Simulation summary

Q: What does DFT (PBE) give for Co3PtGeSi3 (space group #6) (under biaxial strain of +2.4% in the (001) plane)?
A: The cell volume per atom is 13.3 Å^3/atom.

Q: What does DFT-LDA give for NbTa2N3 (space group #8) (under biaxial strain of -2.4% in the (001) plane)?
A: The calculated band gap Eg is 0.00 eV.